[AM05] Hf-Nb-Ir compound HfNb₂Ir₉ (#164): atomic volume = 14.7 A^3/atom
[GAM] LaZnSi (lanthanum zinc silicide) (#187), (11-20) surface, 10.4 Å film: theoretical band gap = 0.00 eV
[optB88-vdW] ZnCd₅Se₅Te (#143), neutral antisite Te on the Cd sublattice (Te_Cd) (site 3 of 3), 36-atom cell, from the pure elements (remark: doubtful: it includes the strain energy of another functional's geometry): defect formation enthalpy ΔHf = 2.96 eV
[hybrid DFT (HSE06)] Sr-Mg-In compound Sr₃MgIn₂ (#123), (110) surface, 5.7 Å film: theoretical band gap = 0.00 eV
[BEEF-vdW] ordered Hf₁.₅Ti₂.₅Zn (#38) (remark: doubtful: it includes the strain energy of another functional's geometry): formation energy from the elements = -0.03 eV/atom
[DFT (PBEsol)] CuGa2Te4 (P-42m), neutral Te vacancy, 28-atom cell: average DOS within approximately ±0.4 eV of the Fermi level = 0.376 states/eV per atom
[PBEsol+DMFT] Mn₂IrSi (manganese iridium silicide) (#216), (110) surface, 4.1 Å film: maximum dynamically screened moment of a d shell in the paramagnetic state = 3.916 μ_B, maximum equal-time d-shell moment = 4.007 μ_B
[WC] CdPbSeTe (#160), S dopant on a Te site (S_Te), 1 in 7 (remark: doubtful: it includes the strain energy of another functional's geometry): substitution energy E_sub = -0.31 eV
[r2SCAN+rVV10] ordered GaTe₀.₅Se₀.₅ (#12), isolated sheet, 3 layers: cleaving energy = 0.24 J/m^2
[DFT (PBEsol)] SrCuMnTe₃ (strontium copper manganese telluride) (#11), neutral vacant Te site (Va_Te) (next to 3 Cu and 1 Mn), 24-atom cell: average DOS within approximately ±0.4 eV of the Fermi level = 0.454 states/eV per atom, spin polarization around the Fermi energy = 57.70 %, total spin moment ms of the cell = 16.04 μ_B, largest on-site spin moment = 3.962 μ_B
[DFT (PBEsol)] Zr₂Te (zirconium telluride) (#12), (100) surface, 22.8 Å film: average DOS within approximately ±0.2 eV of the Fermi level = 0.951 states/eV per atom
[DFT (r2SCAN)] Sc3RuGa2Al3 (P31m), neutral Ru interstitial, 27-atom cell: largest host-atom relaxation distance = 0.314 Å